Computed values

compound; system; functional; Ge-Si Wiberg bond order (bond to the leaving group); intrinsic atomic orbital charge on the central Ge [e]; intrinsic atomic orbital charge on the leaving Si [e]; Ge-F Wiberg bond order (forming bond)
aqueous HF2⁻ cleavage transition state of the Ge-Si bond in the GeH2(SiH3)-SiH3 cluster model of SiGe; "6 further explicit waters, etchant at 1 mol/L, direct path with no adduct; at this point: Si-F forms, Ge-F forms, Ge-Si breaks and H transfer"; ωB97M-V/SMD//B3LYP-D4; 0.16; 0.61; 0.01; 0.48